We ran HSE06 (relaxed in HSE06) on fluorine substituting for oxygen in amorphous InGaZnO$_{4}$ generated with a cooling rate of 270 K/ps (O site, original bond lengths Ga–O 1.88 Å, In–O 2.18 Å, Ga–O 2.22 Å, In–O 2.30 Å) (remark: a learned potential made the glass; not checked against measurements; one site in one model; may include the glass's own relaxation; includes a lasting rearrangement of the glass) and found that its charge-state transition level (1-/1+) under the CBM is -0.31 eV.
We ran DD-r²SCAN on a Mg$_\text{Si}$ center in low quartz (silica) (overall spin moment 0 μB when the defect charge is 0, 1 μB when it is -1) (remark: it has rearranged away from the named sites; a lower electronic state was found; one vibration describes it poorly; such barriers missed their lab check, and real ones can be far lower) and found that its non-radiative electron-capture barrier by Marcus theory, starting from charge state 0 is 0.24 eV, its classical hole-capture energy barrier from the crossing of the configuration-coordinate curves, initial charge -1 is 0.01 eV and its Marcus hole-capture barrier, q = -1 is 0.12 eV.